Task: estimate the PBEsol result for W2MoSi6 in C222, #21 ([100] axis strained uniaxially by +1.5%).
Answer: volume 13.4 Å³/atom

Q: What does r2SCAN give for CuZr in Cmcm (-3% biaxial strain in the (100) plane)?
A: The volume is 17.1 Å³/atom.

Task: estimate the MACE-MPA-0 (machine-learned potential) result for Pt3PdSi2 in Amm2, #38 ((010) plane strained biaxially by +2%).
Answer: volume 14.9 Å³/atom

Task: estimate the GFN1-xTB (tight binding) result for CoNi2Si6 in Immm (+0.75% biaxial strain in the (001) plane).
Answer: volume 14.5 Å³/atom